PBEsol on HSE06 geometries gives a Mg–F defect pair (Mg(Si)–F(C)) in 4H-SiC (4H polytype, charge 0, spin 1/2, on the hexagonal site of C and the quasi-cubic site of Si, about C1 symmetry, nucleus: C with 4 Si at 1.85 to 1.90 Å, 1.85 Å from the atom with the most spin) (remark: this charge is never the stable one) a ¹³C Fermi contact term a of 7.15 MHz, an anisotropic ¹³C HFC A_aniso (A∥ = A_iso + 2A_aniso) of 4.51 MHz and a N↑ − N↓ in the atom's Voronoi cell of 0.048 electrons.